Simulation summary

Task: estimate the DFT (r2SCAN) result for v$_{Ni}^{0}$ in VNi$_{3}$Al$_{2}$ in P4/mmm, #123 (nickel-rich environment, lattice site 1d at (x, y, z) = (0.5, 0.5, 0.5)).
Answer: formation energy before relaxation 1.30 eV and Δμ$_{tot}$ 0.0 μB

Task: estimate the r2SCAN+rVV10 result for a neutral Sn vacancy in ilmenite-type TiSnO3 in R-3 (Sn-rich).
Answer: formation energy before relaxation 4.42 eV and Δμ$_{tot}$ 0.0 μB